First-principles data

We ran r2SCANh on Zn8Se7S [F-43m] and found that its volume per atom is 22.3 Å^3/atom.